Relaxed structures from a DFT study of interstitial Hf at the perfect 60° dislocation in Si (Fd-3m)

They can include metastable forms and reference structures, such as a clean host or a free molecule. Learned potentials proposed many of the starting structures, and made any amorphous part.

The defect in the dipole's cell (HfSi576), relaxed in r2SCAN:
577
Lattice="18.2425 -18.9558 -1.0481 21.6862 18.9558 0.6063 0 0 15.3992" pbc="T T T"
Si 23.798 -0.402 -0.195
Si 25.949 0.432 -0.215
Si 22.028 -3.569 -0.063
Si 17.605 -2.759 -0.068
Si 24.212 -2.749 -0.066
Si 19.843 -16.197 0.007
Si 22.12 -15.402 0.02
Si 20.025 -6.724 0.044
Si 22.231 -5.931 0.038
Si 15.46 -3.597 0.004
Si 15.534 -15.395 0.071
Si 15.657 -13.056 0.137
Si 22.274 -13.037 0.069
Si 24.542 -12.278 0.109
Si 17.857 -12.236 0.088
Si 17.886 -9.882 0.105
Si 24.574 -9.889 0.106
Si 20.093 -9.084 0.078
Si 13.489 -6.837 0.144
Si 26.801 -6.675 0.116
Si 15.628 -5.95 0.085
Si 11.293 -3.182 0.141
Si 13.533 -9.155 0.174
Si 26.821 -9.091 0.166
Si 29.023 -5.76 0.192
Si 28.869 -3.347 0.18
Si 11.334 -9.889 0.343
Si 10.891 -0.933 0.33
Si 31.867 -2.559 0.363
Si 32.404 -0.256 0.443
Si 9.123 -6.145 0.482
Si 38.837 -0.419 0.503
Si 34.625 0.487 0.538
Si 6.91 -6.791 0.604
Si 9.14 -3.859 0.588
Si 35.01 2.796 0.738
Si 4.995 -2.748 0.755
Si 30.806 3.813 0.886
Si 33.024 6.759 0.88
Si 5.442 -0.412 0.968
Si 7.714 0.312 1.036
Si 1.175 0.417 0.968
Si 30.81 6.106 1.004
Si 29.066 0.802 1.086
Si 8.404 2.621 1.132
Si 28.595 9.858 1.142
Si 10.842 3.295 1.34
Si 10.839 5.749 1.293
Si 26.443 6.796 1.334
Si 13.078 9.07 1.311
Si 26.399 9.118 1.306
Si 24.303 13.061 1.349
Si 28.674 3.072 1.351
Si 17.672 5.918 1.431
Si 24.295 5.928 1.394
Si 13.089 6.644 1.356
Si 19.885 6.711 1.43
Si 19.833 9.075 1.4
Si 15.335 9.872 1.376
Si 22.046 9.875 1.376
Si 22.095 12.235 1.396
Si 15.387 12.269 1.379
Si 17.668 13.028 1.414
Si 24.465 15.415 1.419
Si 15.616 2.731 1.492
Si 22.302 2.748 1.539
Si 17.825 3.552 1.512
Si 24.456 3.575 1.474
Si 17.886 15.394 1.453
Si 20.16 16.195 1.467
Si 13.967 -0.454 1.673
Si 20.521 -0.411 1.719
Si 27.141 -0.342 1.748
Si 16.105 0.393 1.659
Si 22.699 0.406 1.726
Si 18.79 -15.389 1.947
Si 18.726 -3.567 1.876
Si 25.297 -3.541 1.921
Si 14.363 -2.806 1.925
Si 20.905 -2.76 1.861
Si 27.471 -2.725 1.946
Si 16.565 -16.22 1.97
Si 18.939 -13.032 2.002
Si 21.172 -12.238 1.996
Si 21.205 -9.874 2.004
Si 16.79 -9.095 2.037
Si 23.436 -9.094 2.019
Si 16.724 -6.742 2.011
Si 23.375 -6.719 1.979
Si 18.906 -5.927 1.965
Si 25.599 -5.911 2.012
Si 12.356 -3.91 2.045
Si 14.583 -12.257 2.071
Si 14.606 -9.922 2.097
Si 27.963 -9.92 2.106
Si 30.208 -6.602 2.118
Si 12.427 -6.193 2.122
Si 32.512 -5.852 2.246
Hf 30.279 -1.775 2.207
Si 10.232 -9.169 2.306
Si 32.865 -3.481 2.306
Si 31.264 0.743 2.277
Si 10.223 -6.868 2.366
Si 35.129 -2.734 2.361
Si 35.606 -0.401 2.437
Si 8.123 -2.952 2.547
Si 37.846 0.398 2.456
Si 5.862 -5.969 2.552
Si 5.939 -3.641 2.648
Si 33.983 3.624 2.686
Si 10.845 -0.9 2.775
Si 31.759 2.981 2.791
Si 34.058 5.953 2.781
Si 2.206 -0.397 2.9
Si 4.49 0.406 2.937
Si 8.568 -0.67 2.957
Si 4.963 2.743 2.994
Si 29.717 6.813 2.977
Si 29.695 9.118 3.037
Si 7.305 3.466 3.059
Si 7.419 5.856 3.091
Si 27.558 6.013 3.233
Si 9.706 6.603 3.194
Si 11.953 9.917 3.213
Si 25.31 9.923 3.225
Si 12.147 2.629 3.32
Si 14.281 5.885 3.303
Si 16.516 6.698 3.343
Si 23.19 6.722 3.318
Si 16.476 9.079 3.308
Si 23.135 9.077 3.294
Si 18.717 9.864 3.325
Si 18.774 12.232 3.336
Si 25.344 12.251 3.259
Si 21.016 13.031 3.332
Si 25.556 2.782 3.413
Si 14.391 3.501 3.381
Si 21.169 3.559 3.445
Si 27.658 3.679 3.366
Si 21.003 5.917 3.361
Si 21.207 15.391 3.392
Si 23.447 16.22 3.373
Si 12.684 0.309 3.501
Si 18.986 2.752 3.459
Si 17.21 -0.419 3.627
Si 19.373 0.404 3.619
Si 23.901 -0.394 3.675
Si 26.08 0.472 3.682
Si 22.037 -3.559 3.825
Si 28.815 -3.394 3.834
Si 17.614 -2.763 3.794
Si 19.842 -16.194 3.864
Si 15.525 -15.395 3.902
Si 22.116 -15.396 3.873
Si 22.271 -13.033 3.92
Si 17.857 -12.236 3.937
Si 20.094 -9.081 3.93
Si 20.029 -6.719 3.896
Si 15.629 -5.954 3.942
Si 22.237 -5.924 3.896
Si 15.471 -3.599 3.851
Si 11.215 -3.001 3.854
Si 24.233 -2.745 3.863
Si 15.653 -13.051 3.976
Si 24.538 -12.276 3.957
Si 17.886 -9.881 3.956
Si 24.57 -9.891 3.953
Si 26.817 -9.098 4.009
Si 13.504 -6.872 4.05
Si 26.786 -6.687 3.959
Si 29.01 -5.796 3.991
Si 13.54 -9.181 4.056
Si 11.334 -9.903 4.201
Si 31.84 -2.514 4.222
Si 9.131 -6.101 4.319
Si 32.289 -0.232 4.272
Si 34.558 0.491 4.321
Si 6.919 -6.764 4.445
Si 9.132 -3.801 4.411
Si 38.845 -0.423 4.378
Si 5.021 -2.75 4.621
Si 34.996 2.793 4.577
Si 33.019 6.746 4.745
Si 1.162 0.424 4.824
Si 30.801 3.79 4.806
Si 5.545 -0.424 4.859
Si 30.805 6.088 4.871
Si 7.886 0.29 4.975
Si 8.437 2.627 4.993
Si 28.598 9.882 4.984
Si 10.845 5.754 5.147
Si 26.432 6.833 5.124
Si 26.396 9.148 5.123
Si 10.856 3.303 5.199
Si 24.297 5.934 5.237
Si 13.092 6.647 5.207
Si 13.079 9.073 5.158
Si 15.336 9.87 5.222
Si 22.048 9.875 5.227
Si 22.098 12.236 5.248
Si 15.388 12.265 5.219
Si 24.31 13.057 5.21
Si 15.605 2.732 5.34
Si 28.722 2.96 5.33
Si 24.448 3.579 5.327
Si 17.669 5.914 5.282
Si 19.883 6.709 5.283
Si 19.833 9.074 5.252
Si 17.668 13.024 5.264
Si 17.894 15.387 5.341
Si 24.482 15.413 5.283
Si 20.162 16.194 5.338
Si 22.296 2.754 5.383
Si 17.821 3.546 5.363
Si 13.835 -0.498 5.495
Si 16 0.383 5.495
Si 22.701 0.411 5.547
Si 20.536 -0.411 5.554
Si 18.724 -3.57 5.738
Si 20.897 -2.76 5.728
Si 27.248 -0.332 5.663
Si 16.534 -16.222 5.818
Si 18.772 -15.395 5.799
Si 21.169 -12.238 5.849
Si 23.395 -6.707 5.833
Si 18.913 -5.928 5.819
Si 12.283 -3.739 5.808
Si 25.498 -3.515 5.793
Si 14.365 -2.807 5.762
Si 27.74 -2.657 5.808
Si 18.933 -13.035 5.855
Si 14.602 -12.27 5.928
Si 21.209 -9.871 5.857
Si 16.795 -9.092 5.889
Si 23.445 -9.087 5.871
Si 16.732 -6.739 5.864
Si 12.379 -6.064 5.939
Si 25.627 -5.896 5.868
Si 14.626 -9.946 5.958
Si 27.963 -9.913 5.953
Si 30.195 -6.593 5.957
Si 10.236 -9.146 6.149
Si 32.497 -5.868 6.078
Si 10.215 -6.843 6.206
Si 32.706 -3.484 6.175
Si 35.03 -2.748 6.206
Si 31.415 0.656 6.244
Si 35.506 -0.41 6.264
Si 37.786 0.398 6.294
Si 5.88 -5.965 6.408
Si 8.185 -2.952 6.42
Si 29.121 0.85 6.379
Si 5.984 -3.633 6.512
Si 34.023 3.633 6.546
Si 34.081 5.957 6.638
Si 2.192 -0.396 6.734
Si 4.454 0.417 6.75
Si 31.837 2.938 6.652
Si 4.964 2.749 6.838
Si 29.707 6.846 6.822
Si 8.771 -0.728 6.914
Si 7.306 3.482 6.901
Si 7.419 5.868 6.937
Si 29.698 9.146 6.879
Si 9.706 6.611 7.043
Si 27.575 3.875 7.134
Si 27.506 6.158 7.057
Si 23.141 9.079 7.144
Si 11.948 9.924 7.057
Si 25.328 9.897 7.083
Si 25.363 12.236 7.113
Si 12.149 2.599 7.179
Si 14.388 3.492 7.235
Si 14.277 5.879 7.154
Si 21.012 5.917 7.212
Si 16.512 6.695 7.193
Si 23.199 6.725 7.167
Si 16.474 9.076 7.156
Si 18.715 9.861 7.176
Si 18.77 12.228 7.187
Si 21.012 13.025 7.183
Si 21.21 15.384 7.25
Si 23.441 16.221 7.222
Si 18.989 2.753 7.309
Si 25.558 2.784 7.254
Si 21.175 3.557 7.298
Si 17.207 -0.413 7.443
Si 12.746 0.284 7.424
Si 19.384 0.405 7.449
Si 23.817 -0.404 7.509
Si 25.962 0.435 7.494
Si 17.598 -2.757 7.64
Si 19.84 -16.198 7.712
Si 22.121 -15.4 7.723
Si 20.033 -6.722 7.749
Si 22.242 -5.925 7.745
Si 15.454 -3.594 7.708
Si 22.075 -3.56 7.662
Si 24.282 -2.744 7.679
Si 15.501 -15.426 7.769
Si 15.644 -13.076 7.838
Si 22.278 -13.031 7.771
Si 24.549 -12.267 7.81
Si 17.847 -12.246 7.79
Si 17.885 -9.888 7.807
Si 24.588 -9.873 7.805
Si 20.093 -9.084 7.781
Si 13.49 -6.832 7.845
Si 26.828 -6.645 7.813
Si 15.628 -5.947 7.786
Si 29.082 -3.304 7.805
Si 11.292 -3.181 7.839
Si 13.535 -9.149 7.876
Si 26.842 -9.071 7.862
Si 29.082 -5.753 7.874
Si 11.337 -9.88 8.045
Si 10.891 -0.932 8.029
Si 31.536 -2.625 8.055
Si 9.122 -6.144 8.182
Si 38.823 -0.42 8.218
Si 32.256 -0.323 8.165
Si 34.529 0.406 8.223
Si 6.909 -6.789 8.305
Si 9.139 -3.858 8.286
Si 34.97 2.739 8.436
Si 5.001 -2.75 8.457
Si 30.806 3.841 8.602
Si 33.028 6.772 8.584
Si 5.446 -0.413 8.67
Si 7.716 0.311 8.737
Si 1.168 0.414 8.676
Si 30.814 6.126 8.705
Si 29.064 0.893 8.835
Si 8.406 2.622 8.832
Si 28.594 9.861 8.843
Si 28.654 3.142 9.028
Si 10.843 3.297 9.04
Si 10.839 5.751 8.993
Si 26.44 6.804 9.035
Si 13.077 9.077 9.005
Si 26.398 9.124 9.007
Si 17.672 5.92 9.13
Si 24.295 5.93 9.093
Si 13.089 6.648 9.054
Si 19.885 6.712 9.13
Si 19.833 9.076 9.101
Si 15.337 9.873 9.07
Si 22.048 9.873 9.076
Si 22.096 12.233 9.097
Si 15.381 12.269 9.066
Si 17.662 13.028 9.111
Si 24.306 13.057 9.05
Si 24.473 15.41 9.123
Si 15.616 2.734 9.192
Si 22.304 2.747 9.239
Si 17.824 3.554 9.211
Si 24.457 3.577 9.173
Si 17.861 15.396 9.178
Si 20.144 16.193 9.183
Si 13.966 -0.452 9.372
Si 20.526 -0.41 9.419
Si 27.186 -0.298 9.44
Si 16.103 0.396 9.359
Si 22.706 0.405 9.424
Si 18.773 -15.395 9.647
Si 18.729 -3.567 9.574
Si 25.523 -3.498 9.63
Si 14.356 -2.803 9.625
Si 20.909 -2.76 9.559
Si 16.539 -16.232 9.672
Si 18.935 -13.035 9.703
Si 21.171 -12.235 9.696
Si 21.214 -9.868 9.704
Si 16.789 -9.096 9.736
Si 23.451 -9.078 9.719
Si 16.724 -6.743 9.711
Si 23.406 -6.699 9.68
Si 18.906 -5.927 9.664
Si 25.64 -5.882 9.715
Si 12.351 -3.909 9.745
Si 27.771 -2.613 9.681
Si 14.579 -12.26 9.77
Si 14.607 -9.924 9.796
Si 27.967 -9.915 9.807
Si 30.216 -6.61 9.829
Si 12.426 -6.191 9.822
Si 32.508 -5.875 9.943
Si 10.232 -9.165 10.007
Si 32.64 -3.49 9.989
Si 31.182 0.707 9.975
Si 10.222 -6.865 10.067
Si 34.997 -2.754 10.054
Si 35.527 -0.427 10.141
Si 8.127 -2.953 10.248
Si 37.793 0.387 10.158
Si 5.863 -5.97 10.254
Si 5.944 -3.644 10.349
Si 33.969 3.615 10.375
Si 10.846 -0.899 10.474
Si 31.766 2.931 10.465
Si 34.061 5.944 10.477
Si 2.208 -0.399 10.601
Si 4.492 0.406 10.638
Si 8.57 -0.671 10.657
Si 4.965 2.744 10.695
Si 29.718 6.82 10.68
Si 29.695 9.123 10.739
Si 7.306 3.468 10.759
Si 7.422 5.859 10.791
Si 27.556 6.029 10.94
Si 9.707 6.605 10.894
Si 11.954 9.912 10.916
Si 25.312 9.918 10.931
Si 12.147 2.631 11.02
Si 14.28 5.889 11.002
Si 16.515 6.701 11.042
Si 23.191 6.722 11.018
Si 16.474 9.082 11.007
Si 23.136 9.076 10.995
Si 18.716 9.865 11.025
Si 18.767 12.234 11.036
Si 25.346 12.247 10.962
Si 21.013 13.029 11.031
Si 25.561 2.789 11.113
Si 14.391 3.504 11.081
Si 21.17 3.56 11.143
Si 27.656 3.702 11.061
Si 21.004 5.918 11.061
Si 21.211 15.389 11.093
Si 23.451 16.217 11.073
Si 12.684 0.311 11.201
Si 18.985 2.754 11.158
Si 17.209 -0.418 11.324
Si 19.372 0.406 11.315
Si 23.912 -0.394 11.37
Si 26.084 0.479 11.368
Si 15.466 -3.6 11.546
Si 22.075 -3.556 11.498
Si 17.606 -2.763 11.485
Si 24.286 -2.744 11.516
Si 19.838 -16.194 11.56
Si 15.484 -15.427 11.604
Si 22.116 -15.392 11.57
Si 22.276 -13.026 11.618
Si 17.844 -12.249 11.635
Si 20.093 -9.084 11.627
Si 20.033 -6.72 11.592
Si 15.627 -5.954 11.639
Si 22.244 -5.923 11.589
Si 11.215 -3 11.557
Si 15.636 -13.074 11.673
Si 24.547 -12.264 11.656
Si 17.883 -9.889 11.653
Si 24.586 -9.872 11.653
Si 26.84 -9.071 11.712
Si 13.502 -6.874 11.748
Si 26.823 -6.647 11.664
Si 29.074 -5.757 11.727
Si 29.049 -3.31 11.691
Si 13.538 -9.183 11.753
Si 11.333 -9.906 11.898
Si 31.491 -2.632 11.895
Si 32.089 -0.307 11.906
Si 9.131 -6.1 12.02
Si 34.43 0.413 12.028
Si 6.919 -6.765 12.147
Si 9.132 -3.801 12.113
Si 38.829 -0.425 12.067
Si 5.027 -2.75 12.32
Si 34.943 2.737 12.263
Si 33.017 6.742 12.438
Si 1.153 0.421 12.518
Si 30.817 3.774 12.474
Si 5.549 -0.425 12.558
Si 30.806 6.073 12.566
Si 7.889 0.29 12.674
Si 8.44 2.628 12.692
Si 28.598 9.881 12.687
Si 10.845 5.755 12.848
Si 26.436 6.827 12.839
Si 26.398 9.143 12.833
Si 10.858 3.305 12.898
Si 24.297 5.935 12.939
Si 13.093 6.649 12.909
Si 13.078 9.076 12.866
Si 15.337 9.869 12.926
Si 22.047 9.874 12.926
Si 22.098 12.235 12.947
Si 15.383 12.262 12.926
Si 24.31 13.056 12.91
Si 15.605 2.732 13.039
Si 28.735 2.953 13.013
Si 24.449 3.581 13.026
Si 17.668 5.915 12.982
Si 19.883 6.709 12.982
Si 19.832 9.074 12.951
Si 17.662 13.025 12.967
Si 17.858 15.392 13.013
Si 24.489 15.412 12.98
Si 20.139 16.191 13.023
Si 22.297 2.754 13.08
Si 17.82 3.547 13.062
Si 13.835 -0.499 13.195
Si 20.534 -0.41 13.248
Si 15.999 0.382 13.193
Si 22.699 0.412 13.236
Si 18.723 -3.572 13.419
Si 20.896 -2.761 13.393
Si 27.234 -0.341 13.36
Si 16.531 -16.222 13.513
Si 18.769 -15.396 13.494
Si 21.168 -12.239 13.546
Si 23.393 -6.71 13.528
Si 18.911 -5.929 13.511
Si 12.283 -3.741 13.508
Si 25.48 -3.519 13.47
Si 14.365 -2.809 13.461
Si 18.932 -13.036 13.551
Si 14.599 -12.274 13.624
Si 21.208 -9.872 13.553
Si 16.794 -9.094 13.585
Si 23.444 -9.089 13.569
Si 16.731 -6.741 13.559
Si 12.379 -6.067 13.638
Si 25.623 -5.898 13.567
Si 27.712 -2.661 13.565
Si 14.624 -9.949 13.654
Si 27.963 -9.913 13.66
Si 30.196 -6.594 13.696
Si 10.235 -9.151 13.847
Si 32.499 -5.875 13.8
Si 32.692 -3.494 13.78
Si 10.214 -6.848 13.906
Si 35.024 -2.742 13.892
Si 31.413 0.635 13.928
Si 35.496 -0.402 13.953
Si 37.78 0.397 13.987
Si 29.12 0.828 14.049
Si 5.88 -5.964 14.108
Si 8.185 -2.952 14.122
Si 5.985 -3.633 14.213
Si 34.021 3.625 14.236
Si 31.838 2.92 14.33
Si 34.078 5.95 14.33
Si 2.192 -0.395 14.425
Si 4.455 0.417 14.444
Si 4.964 2.749 14.534
Si 29.71 6.833 14.518
Si 8.771 -0.728 14.615
Si 7.306 3.482 14.598
Si 7.419 5.868 14.636
Si 29.698 9.136 14.579
Si 9.706 6.611 14.743
Si 27.598 3.832 14.845
Si 27.516 6.126 14.767
Si 23.14 9.079 14.845
Si 11.948 9.922 14.771
Si 25.327 9.898 14.786
Si 25.362 12.237 14.815
Si 12.149 2.598 14.879
Si 14.388 3.491 14.935
Si 14.278 5.877 14.855
Si 21.011 5.916 14.912
Si 16.512 6.695 14.894
Si 23.198 6.725 14.868
Si 16.474 9.076 14.86
Si 18.714 9.86 14.875
Si 18.769 12.228 14.886
Si 21.011 13.025 14.88
Si 21.208 15.385 14.93
Si 23.439 16.222 14.91
Si 18.988 2.752 15.007
Si 25.558 2.782 14.955
Si 21.175 3.556 14.996
Si 17.207 -0.415 15.14
Si 12.747 0.283 15.124
Si 19.383 0.404 15.146
